Calculated properties

With PBE+D3(BJ), we obtain for a neutral As monovacancy (VAs) (6-fold site) in Sb4As3Br3 (space group P-1, #2) (40-site supercell, all Δμ = 0 relative to the elemental phases) an energy of formation of 0.2 eV.